Calculated properties

W₃GeSi₅ (Cm) | LDA (VWN) | near-Fermi-level density of states (DOS, window half-width ≈ 0.2 eV) 0.104 states/eV per atom
Hf₂Ti₅N₇ (C2/m), C2/m order with 52% unlike pairs | r²SCAN+rVV10 (remark: doubtful: it includes the strain energy of another functional's geometry) | ΔE_f -2.03 eV per atom
platinum | DFT (PBEsol) | near-Fermi-level density of states (DOS, window half-width ≈ 0.2 eV) 1.781 states/eV per atom | average Fermi velocity 4.321 10⁵ m/s | G_VRH 79.04 GPa | aggregate Young's modulus Y (VRH) 217.7 GPa | c11 375.8 GPa | c12 256.4 GPa [experimental value: shear modulus = 61 GPa (fcc, commercial purity), Young's modulus = 168 GPa (isotropic), C11 = 346.7 GPa (cubic, single crystal), C12 = 250.7 GPa (cubic, single crystal)]
ST12 germanium, +1.2% uniaxial strain along [110] | Tersoff (force field) | E_strain 0.642 meV per atom | σ_uniaxial (tensile > 0) 0.786 GPa
Cs₂InPBr₆ (P4/mmm) | DFT (r2SCAN) | mean atomic volume 34.0 Å^3/atom
CoAuAg₂ (Pmm2), on the lattice of IrAuAg2 | DFT-LDA | near-Fermi-level density of states (DOS, window half-width ≈ 0.2 eV) 1.109 states/eV per atom | spin polarization near the Fermi level -74.08 % | maximum local spin moment 1.809 μ_B
TiRuO₃ (Cc) | DFT (PBE) (remark: doubtful) | directionally averaged hole effective mass (harmonic mean) 2.077 m₀
ZrSi₂O₆ (C222), at 3 GPa | DFT (PBEsol) | calculated energy gap 5.09 eV
SnSiO4 (F-43m) | GW (G0W0 from LDA) | calculated energy gap 6.14 eV
NiClBr (R3m) | rev-vdW-DF2 | ΔE_f -0.67 eV per atom
MoPF (P-6m2) | r²SCAN+rVV10 (remark: doubtful) | maximum local spin moment 0.498 μ_B
Ca₆O₄SeS (P-3m1) | DFT (PBEsol) | calculated minimum direct band gap 1.695 eV
ZrTi2NbSi8 (Pm), +2% uniaxial strain along [100] | MS2 | near-Fermi-level density of states (DOS, window half-width ≈ 0.4 eV) 0.347 states/eV per atom
La₂RuAlO₆ (P4/mmm), at 12 GPa | DFT (PBEsol) | near-Fermi-level density of states (DOS, window half-width ≈ 0.2 eV) 0.335 states/eV per atom
PbBi (R-3m) | TPSS | near-Fermi-level density of states (DOS, window half-width ≈ 0.2 eV) 0.558 states/eV per atom | average Fermi velocity 11.43 10⁵ m/s
Ba₂RuTaO₆ (P4/mmm), +3% biaxial strain in the (001) plane | DFT (PBEsol) | mean atomic volume 13.8 Å^3/atom
CdZnSi₂O₆ (R3), +3% uniaxial strain along [1-100] | DFT (PBE) (remark: doubtful) | directionally averaged hole effective mass (harmonic mean) 2.109 m₀
ordered Mg₀.₅Zn₀.₅Se (R3m) | PBEsol+D3(BJ) | calculated minimum direct band gap 1.547 eV
WTeO₆, two-dimensional crystal | DFT (PBEsol) (remark: doubtful) | vacuum work function 8.75 eV
K4TiCO6 (C2) | DFT (r2SCAN) | ΔE_f -2.14 eV per atom
CdHg₃Se₂Te₂ (Pm), -2.4% biaxial strain in the (001) plane | MACE-MPA-0 (machine-learned potential) | E_strain 8.708 meV per atom | direction-averaged in-plane stress σ_ip (positive for tension) -1.740 GPa
FeSi-type osmium monosilicide (P2₁3), +1% biaxial strain in the (111) plane | DFT (PBEsol) | calculated energy gap 0.46 eV [experimental value: unstrained OsSi (cubic, P213): band gap = 0.34 eV]
ScVBr₆ (P-31m) | DFT (PBE) | calculated energy gap 0.00 eV
tin(IV) oxide (P4₂/nmc) | PBE+U (remark: doubtful) | directionally averaged hole effective mass (harmonic mean) 2.721 m₀